Computed values

C16H17N3O4 (P-1), H vacancy, site 2i at 0.19 0.44 0.7; r2SCAN+rVV10 with HSE06 band edges (remark: further charges may be stable); (-1/0) thermodynamic transition level above the valence band edge 1.68 eV; (-1/0) thermodynamic transition level below the conduction band edge 0.92 eV
AgGaTe2 (P-4m2, tetragonal); r2SCAN+rVV10; Ga–Te nearest-neighbor distance 2.65 angstrom; Ag–Te nearest-neighbor distance 2.75 angstrom
ordered Cd0.2Zn0.8Se0.8S0.2 (Imm2, orthorhombic), substitutional cobalt on the zinc site, 4d position, fractional coordinates 0, 0.4, 0.02, optimal growth conditions for forming this defect; r2SCAN with HSE06 band edges; E_form at the VBM (q = +1) 0.11 eV; E_form at the VBM (q = 0) 0.13 eV; E_form at the VBM (q = -1) 2.44 eV
Zn3BeSe4 (P-43m), Li on Zn's site, in the growth that favours it most; r2SCAN with HSE06 band edges (remark: further charges may be stable); E_form at the VBM (q = 0) 1.02 eV; E_form at the VBM (q = -1) 1.26 eV
Ca2O7Ta2 (C2/m, monoclinic), substitutional neodymium on the calcium site; r2SCAN with HSE06 band edges; zero-phonon energy for hole capture at a centre of charge 0 5.07 eV; relaxation energy for hole capture in charge state 0 1.06 eV; avg. phonon energy (h⁺ capture at q = 0) 79 meV; lower bound on the HR factor for hole capture at charge 0 13.5; classical activation barrier to radiationless hole capture at a centre of charge 0 3.79 eV; PL peak position for radiative hole capture by the 0 charge state 4.01 eV
ordered W0.5Mo0.5Se2 (P-6m2, hexagonal), vacant selenium site, Wyckoff position 2i (2/3, 1/3, 0.37); r2SCAN+rVV10 with HSE06 band edges; number of unpaired electrons per defect of charge 0 0.00; number of unpaired electrons per defect of charge -1 1
pyrite N2Pt, vacant nitrogen site; r2SCAN with HSE06 band edges (remark: further charges may be stable); number of unpaired electrons per defect of charge +1 0.00; number of unpaired electrons per defect of charge 0 1; number of unpaired electrons per defect of charge -1 0.00; number of unpaired electrons per defect of charge -2 1
Al2GeN4Zn (I-42m, tetragonal), vacant nitrogen site; DD-RSH-CAM; (+2/+3) thermodynamic transition level above the valence band edge 0.87 eV; (+2/+3) thermodynamic transition level below the conduction band edge 4.01 eV; (+1/+2) thermodynamic transition level above the valence band edge 1.01 eV; (+1/+2) thermodynamic transition level below the conduction band edge 3.87 eV; (0/+1) thermodynamic transition level above the valence band edge 4.03 eV; (0/+1) thermodynamic transition level below the conduction band edge 0.85 eV
alpha-BeO, substitutional copper on the beryllium site; r2SCAN with HSE06 band edges; zero-phonon line for electron capture in charge state 0 5.42 eV; reorganisation energy λ for electron capture by a centre of charge 0 1.10 eV; mean phonon energy Eph for capture of an electron by the 0 charge state 108 meV; lower bound on the electron–phonon coupling strength (Huang–Rhys S) for electron capture at defect charge 0 10.2; classical CC-diagram barrier to nonradiative electron trapping by a defect of charge 0 4.28 eV; peak photon energy emitted if electron capture by the 0 charge state is radiative 4.33 eV
Al16Ru7Sc6 (110) surface (Fm-3m, cubic), 2 Al termination above 2 Sc; r2SCAN; vacuum work function 4.11 eV
Cr2NiS4 (20-1) surface (C2/m, monoclinic), S termination above Cr; r2SCAN; occupied surface-state energy relative to the VBM 0.15 eV; isotropic surface stress f (tensile positive) 1.1 N/m
GeHgS (012) surface (Pmmn, orthorhombic), S termination above Hg; r2SCAN+rVV10; change in distance of the outermost S atoms from the slab midplane on relaxation 0.25 angstrom
Al2Ca3P4 (C2/c, monoclinic), aluminum-on-phosphorus antisite, frac. coords [0.11, 0.33, 0.48], Wyckoff symbol 8f; HSE06 (remark: further charges may be stable); (+3/+4) thermodynamic transition level above the valence band edge 0.22 eV; (+3/+4) thermodynamic transition level below the conduction band edge 1.71 eV; (+2/+3) thermodynamic transition level above the valence band edge 0.45 eV; (+2/+3) thermodynamic transition level below the conduction band edge 1.48 eV; (+1/+2) thermodynamic transition level above the valence band edge 0.50 eV; (+1/+2) thermodynamic transition level below the conduction band edge 1.43 eV
K6O5Pb2 (101) surface (P-1, triclinic), KPbO termination above O; r2SCAN; surface energy σ 0.33 J/m2
CuAlS0.208Te1.792 (I-42d, tetragonal), disordered solid solution; r2SCAN+rVV10; ΔHf -0.44 eV per atom
ordered LiTa0.125Nb0.875O3 (R3, rhombohedral), substitutional titanium on the niobium site, 9b (0.17, 0.83, 0.11); HSE06 (remark: further charges may be stable); (+2/+3) thermodynamic transition level above the valence band edge 1.29 eV; (+2/+3) thermodynamic transition level below the conduction band edge 3.84 eV; (-1/+2) thermodynamic transition level above the valence band edge 1.34 eV; (-1/+2) thermodynamic transition level below the conduction band edge 3.78 eV
YPt5Al2 (I4/mmm), (101) surface, ending in half a plane of Y over Pt; r2SCAN; vacuum work function 3.75 eV
CaGe2Pt2 (101) surface (P4/nmm, tetragonal), half a plane of Ca termination above PtGe; r2SCAN; surface energy σ 0.94 J/m2
Mg3NiO4 (Pm-3m, cubic); r2SCAN+U; total magnetic moment per atom 0.00 μB per atom
C3Nb2Ti (10-1) surface (C2/m, monoclinic), C3Nb2Ti termination above C3Nb2Ti; r2SCAN; surface energy σ 1.65 J/m2
Ti4N5 (I4/m), (101) surface, ending in N over Ti, N and Ti; r2SCAN; change in distance of the outermost N atoms from the slab midplane on relaxation -0.10 angstrom
BaMnSb2 (105) surface (I4/mmm, tetragonal), half a plane of Sb termination above Mn; r2SCAN+rVV10; change in distance of the outermost Sb atoms from the slab midplane on relaxation -0.04 angstrom
BaIn2O4 (P21/m), F on O's site, site 2e at 0.04 0.25 0.69; r2SCAN with HSE06 band edges; (0/+1) thermodynamic transition level above the valence band edge 3.67 eV; (0/+1) thermodynamic transition level below the conduction band edge 0.03 eV
GaN (P63mc), Br migration by the interstitial mechanism, wurtzite, charge +1; r2SCAN (remark: In r2SCAN a form with the displaced host atom further from the guest, or the host further rearranged, lies up to 0.2 eV below the lowest compact form); (0 0 1) in-plane migration barrier 1.14 eV; upper bound on the 3D migration barrier 1.23 eV
Al2OSc6 (110) surface (Fm-3m, cubic), half a plane of Sc termination above Sc2Al2O; r2SCAN; isotropic surface stress f (tensile positive) 1.0 N/m
FSTb (P4/nmm, tetragonal), sulfur self-interstitial, defect formation energy minimized over growth conditions; r2SCAN with HSE06 band edges; defect formation enthalpy with the Fermi energy at midgap 3.77 eV
CuSe2Y (P2/m, monoclinic), substitutional magnesium on the yttrium site, Wyck. 1a, frac. coords. 0 0 0; HSE06; (-1/0) thermodynamic transition level above the valence band edge 0.03 eV; (-1/0) thermodynamic transition level below the conduction band edge 1.58 eV
Ca3InMg (001) surface (Cmcm, orthorhombic), Ca3InMg termination above Ca3InMg; r2SCAN; vacuum work function 3.12 eV
O5PSnV (010) surface (P-1, triclinic), half a plane of O termination above V, from the bulk band edges; HSE06; conduction band minimum below the vacuum level 3.58 eV
ordered Mg0.5Hg0.5Se (P3m1, trigonal), substitutional lithium on the magnesium site; r2SCAN+rVV10 with HSE06 band edges; (-1/0) thermodynamic transition level above the valence band edge 0.06 eV; (-1/0) thermodynamic transition level below the conduction band edge 1.08 eV
Al2O3 (R-3c, rhombohedral), migration of the tantalum interstitial, corundum, q = +2, unpaired electrons: 1; r2SCAN; Em along [0 0 1] 2.78 eV; upper bound on the 3D migration barrier 2.94 eV
monoclinic HfO2 (P21/c, monoclinic), substitutional zirconium on the hafnium site neighboring a vacant hafnium site; HSE06 (remark: Zr_Hf–v_Hf(-4) may not be converged; v_Hf(-4) may not be converged); pair binding energy (energy released on pairing) for Fermi level in the middle of the gap 0.09 eV; pair binding energy (energy released on pairing) for Fermi level at the conduction band minimum -0.01 eV